{"compound": "ordered In1.5Al0.5O3", "space_group": "No. 148", "method": "DFT (r2SCAN)", "slope of the VB edge energy vs. temperature at room temperature in a fixed cell [meV/K]": 0.28, "ZPR_v at fixed lattice constants [meV]": 284, "valence band edge shift at room temperature (fixed lattice) [meV]": 329}